{"formula": "alpha-aluminium oxide", "sg": "#167", "case": "nitrogen–copper complex (N_O–Cu_i), charge +1, spin 1/2, about C1 symmetry, nucleus: O with 4 Al at 1.89 to 2.06 Å and 1 Cu at 2.03 Å, 2.03 Å from the atom with the most spin", "xc": "r2SCAN on HSE06 geometries", "C_Q(¹⁷O) [MHz]": 1.79, "integrated spin magnetization in the atom's Voronoi volume [electrons]": 0.041}
{"formula": "monoclinic hafnium dioxide", "sg": "#14", "case": "barium–niobium complex (Ba_Hf–Nb_Hf), charge -2, spin 1/2, about C1 symmetry, nucleus: O with 1 Nb at 1.92 Å, 1 Hf at 1.98 Å and 1 Ba at 2.37 Å, 1.92 Å from the atom with the most spin", "xc": "r2SCAN on HSE06 geometries", "C_Q(¹⁷O) [MHz]": 2.75, "integrated spin magnetization in the atom's Voronoi volume [electrons]": 0.004}
{"formula": "ordered Hf0.5Zr0.5O2", "sg": "#7", "case": "carbon–gallium complex (C_O–Ga_Hf), polar orthorhombic phase, Hf and Zr in alternate (001) planes, charge 0, spin 1/2, on the O site with 2 Hf and 1 Zr at a mean 2.11 Å, about C1 symmetry, nucleus: O with 2 Zr at 2.03 to 2.16 Å and 1 Hf at 2.07 Å, 2.7 Å from the atom with the most spin", "xc": "r2SCAN on HSE06 geometries", "remark": "this charge is never the stable one", "C_Q(¹⁷O) [MHz]": 1.35, "integrated spin magnetization in the atom's Voronoi volume [electrons]": 0.033}
{"formula": "baddeleyite (zirconium oxide)", "case": "titanium–oxygen complex (Ti_Zr–O_i), charge +1, spin 1/2, about C1 symmetry, nucleus: O with 3 Zr at 2.06 to 2.14 Å and 1 O at 2.27 Å, 2.27 Å from the atom with the most spin", "xc": "r2SCAN on HSE06 geometries", "C_Q(¹⁷O) [MHz]": -1.49, "integrated spin magnetization in the atom's Voronoi volume [electrons]": 0.145}